{"formula": "F6PdRu", "sg": "P-3", "xc": "optPBE-vdW", "remark": "doubtful: it includes the strain energy of another functional's geometry", "energy relative to the ordered R-3 structure [meV atom⁻¹]": 29.48}
{"formula": "Br6IrZn", "sg": "P-3", "xc": "SG4", "remark": "doubtful: it includes the strain energy of another functional's geometry", "energy relative to the ordered R-3 structure [meV atom⁻¹]": -21.39}